slab model of the tetragonal Hf0.5Zr0.5O2 (112) surface (P42/nmc, free-standing, 8 cation layers), indexed on a 3.6 × 3.6 × 5.2 Å cell, Hf and Zr in alternate planes, with 3 H2O taken up on each face per 37 Å² cell / one-shot HSE06 on r2SCAN+rVV10 orbitals and geometries (remark: not checked against measurements) / energy of the crystal that it was cut from relative to the bulk monoclinic (P21/c) phase 125.9 meV per cation
slab model of the tetragonal ZrO2 (100) surface (P42/nmc, free-standing, 8 cation layers), indexed on a 3.6 × 3.6 × 5.2 Å cell, with 3 × (O added as a peroxide) on each face per 37 Å² cell / LDA on r2SCAN+rVV10 geometries (remark: not checked against measurements) / energy of the crystal that it was cut from relative to the bulk monoclinic (P21/c) phase 54.7 meV per cation
substrate-free HfO2 film 2 cation layers thick, cut parallel to the (010) plane of the antipolar Pbca crystal, indexed on a 10.0 × 5.2 × 5.0 Å cell, bare / one-shot HSE06 on r2SCAN+rVV10 orbitals and geometries (remark: not checked against measurements) / energy of the crystal that it was cut from relative to the bulk monoclinic (P21/c) phase 56.9 meV per cation